We ran HSE06-D3(BJ)//r2SCAN+rVV10 on the reaction SiH2Cl* + H* → SiH2* + HCl(g) (elimination from an adsorbed fragment; the group's Cl leaves with the other site's H) at two bonded surface atoms (Ge-SiH2Cl and Ge-H) on otherwise H-terminated Ge(110) (cell cross-section 1.36 nm² parallel to the surface) (remark: not checked against measurements; other bonds change too) and found that its ΔE_rxn (separated products) is 2.50 eV, its reaction energy to the adsorbed products, before desorption is 2.16 eV and its energy needed to release the adsorbed product into the gas phase is 0.34 eV. We ran optB88-vdW//r2SCAN+rVV10 on the reaction Si2H6 → SiH2(SiH3)* + H* on buckled-dimer p(2×2) phase of the clean Si0.5Ge0.5 (100) face (cell footprint 1.22 nm²) (remark: not checked against measurements; one random arrangement of the alloy) and found that its final-state energy with products adsorbed, relative to reactants at infinite separation is -1.61 eV. When CHCHC(a) → CHC(a) + CH(a), TiN(100), N/Ti termination is calculated with rev-vdW-DF2 (remark: not checked against measurements), the energy of reaction with all species adsorbed separately is 1.28 eV. When splitting of chemisorbed C2H4 into adsorbed CH2CH and a hydrogen adatom on Si-terminated Mo5Si3(110) is calculated with optB88-vdW//rev-vdW-DF2 (remark: not checked against measurements), the energy of reaction with all species adsorbed separately is 0.19 eV. When the reaction cyclo[CH2CH2CH2CH2CH]* → cyclo[CH2CH2CH2CHCH]* + H* on Si-terminated ZrSi2(021) (axes c < a < b) is calculated with r2SCAN+rVV10//rev-vdW-DF2 (remark: not checked against measurements), the energy of reaction with all species adsorbed separately is 0.00 eV. We ran rev-vdW-DF2//r2SCAN+rVV10 on the reaction BH3(g) → BH2* + H* (dissociative adsorption) at the two atoms of one dimer (bare Ge and bare Ge) on Ge0.875Sn0.125 (001) 2x1, clean, fully strained to Ge, in-plane strain −1.9% (cell cross-section 2.56 nm² parallel to the surface) (remark: not checked against measurements; one random arrangement of the alloy; other bonds change too) and found that its ΔE_rxn from the separated reactants to the product is -1.14 eV. We ran RPBE//rev-vdW-DF2 on the reaction CH3CHCHC* → CH2CHCHC* + H* on Ru/Si-terminated CsCl-type RuSi(110) (remark: not checked against measurements) and found that its energy of reaction with all species adsorbed separately is 0.66 eV. When the etch step (*O)3Si(CH3) + HF(g) + H2O(g) → (*O)2SiF(CH3) + *OH + H2O(g) (HF breaking the Si-O back bond, with H2O as the proton's relay) on amorphous SiO2 with 4.1 × 10¹⁴ Si-CH3 groups/cm² (initial d(Si-O) = 1.61, 1.64, 1.66 Å and d(Si-C) = 1.84 Å at the reacting Si, 1.66 Å bond broken, cell area 1.45 nm²) is calculated with r2SCAN+rVV10 (remark: not checked against measurements; may include the release of crowding strain; one patch of a glass that a learned potential made; one site of one small amorphous model), the energy of the separated products relative to the separated reactants is -1.64 eV and the reaction energy before product desorption (relative to isolated reactants) is -2.34 eV. We ran optB88-vdW//rev-vdW-DF2 on the reaction Ir(C2H4)(acac)* → Ir(acac)* + C2H4* on Ir(111) (acac: acetylacetonate) (remark: this method puts whole depositions too far uphill) and found that its energy of reaction with all species adsorbed separately is 0.14 eV. When the etch step (*Si)GeCl3 + Cl(g) → *Si• + GeCl4(g) (Cl• breaking the last Ge-Si back bond, from the Ge side) on H-terminated Si(111) with one H per top-layer Si atom (simulation cell with a 1.15 nm² cross-section parallel to the surface) is calculated with r2SCAN+rVV10 (remark: not checked against measurements; its electronic state is in doubt; without the halogen atom's spin-orbit coupling), the ΔE from separated reactants to adsorbed products, prior to desorption is -1.27 eV. We ran RPBE//rev-vdW-DF2 on the Ru(PF3)2* fragmentation step giving Ru(PF3)* + PF3* on an Ru(0001) slab (remark: this method puts whole depositions too far uphill; a bond is so stretched that an adsorbate may be little more than its pieces; a ligand is bound by another atom than usual) and found that its energy of reaction with all species adsorbed separately is -0.52 eV. We ran optB88-vdW//rev-vdW-DF2 on the elementary step CH3N* → CH2N* + H* at the Ni/Si-terminated (111) surface of NiSi (remark: not checked against measurements) and found that its energy of reaction with all species adsorbed separately is -0.18 eV. When the reaction O-H* + Si(nPr)Cl3 → O-Si(nPr)Cl2* + HCl (first ligand exchange) on hydroxylated m-HfO2(-111) with 2.3 terminal and 2.3 bridging OH groups per nm² (cell cross-section 1.31 nm² parallel to the surface) is calculated with r2SCAN+rVV10 (remark: not checked against measurements), the overall reaction energy, from separated reactants to separated products is -1.01 eV, the reaction energy at the most stable site found, from separated reactants to separated products is -1.18 eV, the energy of the adsorbed products relative to the separated reactants, before desorption is -1.69 eV and the energy needed to release the adsorbed product into the gas phase is 0.68 eV. We ran HSE06-D3(BJ)//r2SCAN+rVV10 on the reaction Sb (adatom) + As (top layer) → Sb (top layer) + As (adatom) (an adatom's exchange into the top layer) on clean Si(001)-(2×1) with its surface layer replaced by As (cell cross-section 2.36 nm² parallel to the surface) (remark: not checked against measurements; its electronic state is in doubt) and found that its ΔE_rxn is 1.29 eV. When the decomposition of SiH4* to SiH3* + H* over Co/Si-terminated CoSi(100) in the presence of preadsorbed atomic chlorine (8.5 atoms/nm²) (1.17 nm² of surface per periodic cell) is calculated with r2SCAN+rVV10//rev-vdW-DF2 (remark: not checked against measurements; the surface itself rearranges; the slab's lower magnetic state isn't used), the energy of reaction with all species adsorbed separately is -0.10 eV. We ran HSE06-D3(BJ)//r2SCAN+rVV10 on the reaction [C6H4N3]* + MoCl5 → Cl* + [C6H4N3]MoCl4 at a full inhibitor layer of benzotriazole (bound by benzotriazole + OH* → C6H4N3* + H2O; 3.6 per nm²) on non-crystalline Al2O3 with 7.2 surface OH groups per square nanometer (cell footprint 1.11 nm²) (remark: not checked against measurements; one patch of a glass that a learned potential made; the slab has a lower form) and found that its energy of the separated products relative to the separated reactants is 0.68 eV. When the dissociation of adsorbed CH4 into adsorbed CH3 and H on Rh(111) is calculated with r2SCAN+rVV10//rev-vdW-DF2 (remark: not checked against measurements; the slab's lower magnetic state isn't used), the energy of reaction with all species adsorbed separately is -0.22 eV. We ran RPBE//rev-vdW-DF2 on the reaction Ta(CO)2* → Ta(CO)* + CO* on Al-terminated Al3Ta(110) (remark: this method puts whole depositions too far uphill) and found that its energy of reaction with all species adsorbed separately is 1.22 eV. We ran r2SCAN+rVV10 on the reaction Ru(tmm)(CO)3 → Ru(tmm)(CO)2* + CO (Ru(tmm)(CO)3 = tricarbonyl(trimethylenemethane)ruthenium) at a full inhibitor layer of trimethoxy(propyl)silane (bound by Si(nPr)(OMe)3 + H* → SiC5H13O2* + CH4O; 1.6 per nm²) on non-crystalline Ta2O5 with 4.7 surface OH groups per square nanometer (cell footprint 1.27 nm²) (remark: not checked against measurements; one patch of a glass that a learned potential made; the slab has a lower form) and found that its final-state energy with products adsorbed, relative to reactants at infinite separation is 0.47 eV and its energy of the separated products relative to the separated reactants is 0.80 eV. We ran optB88-vdW//rev-vdW-DF2 on the elementary step SiHCl3* + * → SiHCl2* + Cl* on tetragonal WSi2(112) with Si termination (remark: not checked against measurements) and found that its energy of reaction with all species adsorbed separately is -1.35 eV. We ran RPBE//rev-vdW-DF2 on splitting of chemisorbed MoOCl2 into adsorbed MoOCl and a chlorine adatom on Si-terminated Mo3Si(110) (remark: this method puts whole depositions too far uphill) and found that its energy of reaction with all species adsorbed separately is -0.20 eV. When the reaction Zn(iPr-amd)* → Zn* + iPr-amd* on Cu(111) (iPr-amd: N,N'-diisopropylacetamidinate) is calculated with r2SCAN+rVV10//rev-vdW-DF2 (remark: this method puts whole depositions too far uphill), the energy of reaction with all species adsorbed separately is 0.40 eV. When the reaction SiH3OC(CH3)(CHC(CH3)(O))* → acac* + SiH3* on Si-terminated MnP-type RhSi(011) (axes b < a < c) (acac: acetylacetonate) is calculated with rev-vdW-DF2 (remark: not checked against measurements; a lower, chelated state may have been missed), the energy of reaction with all species adsorbed separately is -0.74 eV. We ran RPBE//rev-vdW-DF2 on H2_ads + Br_ads -> HBr_ads + H_ads on Al3Ti(110) (Al-terminated) (remark: not checked against measurements) and found that its energy of reaction with all species adsorbed separately is 1.23 eV. When the reaction HCHO* → HCO* + H* on W(110) is calculated with RPBE//rev-vdW-DF2 (remark: not checked against measurements), the energy of reaction with all species adsorbed separately is -0.58 eV. When the reaction SiH3Cl* → SiH3* + Cl* on Si-terminated NiSi2(111) precovered with 3.3 (EtCp) per nm² (1.54 nm² of surface per periodic cell) is calculated with rev-vdW-DF2 (remark: not checked against measurements; the layer rearranges into a lower form than its reference; the layer has a lower arrangement that the search missed; the search may have missed a lower arrangement of the layer), the energy of reaction with all species adsorbed separately is -0.01 eV. When the reaction Al-O + H2O → Al-OH + H-O of one molecule with one Al-O bond in Al3O3N in the amorphous state (at one 1.77 Å bond picked for a low product, with the attacked Al bonded to 3 O and 1 N, and the leaving O to 3 Al at angles of 92° and 134° to the bond) is calculated with PBE0-D3(BJ) on r2SCAN+rVV10 geometries (remark: the same calculation in r2SCAN+rVV10 missed its lab check on reaction energies; a learned potential made the glass; other bonds change too; the search is unsure in glasses with a metal; the molecule splits at another bond first), the overall reaction energy from the free gas molecule and guest-free glass to the product (negative if downhill) is -1.05 eV. We ran RPBE//rev-vdW-DF2 on the elementary step SiHN(CH3)2(ad) → N(CH3)2(ad) + SiH(ad) on TiSi(210) terminated by Si atoms (axis order b < c < a) (remark: not checked against measurements) and found that its energy of reaction with all species adsorbed separately is 0.62 eV. When CH3CH2CH* → CH3CH2C* + H* on C49 TiSi2(021) (Si-terminated, a < c < b setting) is calculated with optB88-vdW//rev-vdW-DF2 (remark: not checked against measurements), the energy of reaction with all species adsorbed separately is -0.26 eV. When CH3N(C)CH3* → N(CH3)2* + C* on Al/Ni-terminated NiAl(110) is calculated with RPBE//rev-vdW-DF2 (remark: not checked against measurements), the energy of reaction with all species adsorbed separately is 0.56 eV. When the reaction Ta((CH3)3CN)(N(CH3)2)2(NH)* → Ta((CH3)3CN)(N(CH3)2)2* + NH* on N-terminated ε-TaN(10-11) is calculated with RPBE//rev-vdW-DF2 (remark: this method puts whole depositions too far uphill), the energy of reaction with all species adsorbed separately is -0.75 eV. We ran optB88-vdW//r2SCAN+rVV10 on the reaction O-H* + HfCl4 → O-HfCl3* + HCl at a full inhibitor layer of acetylacetone (enol) (bound by Hacac + OH* → C5H7O2* + H2O; 3.0 per nm²) on hydroxylated monoclinic ZrO2(-111) with 4.5 bridging OH nm⁻² (cell footprint 1.33 nm²) (remark: not checked against measurements) and found that its energy of the separated products relative to the separated reactants is -0.80 eV.